DFT results

Task: estimate the PBEsol on rescaled r2SCAN geometries result for a freestanding 2.99-nm-thick (110)-oriented thin film of cubic TiN in Fm-3m ([1-10] transport, 20 ML slab, 300 K) (remark: not checked against measurements).
Answer: ballistic conductance per width (Fermi level shifted by -0.2 eV) 32.4 G₀/nm, ballistic conductance per width (Fermi level shifted by -0.1 eV) 32.2 G₀/nm, ballistic conductance per width (Fermi level shifted by +0.1 eV) 33.0 G₀/nm and ballistic conductance per width (Fermi level shifted by +0.2 eV) 34.2 G₀/nm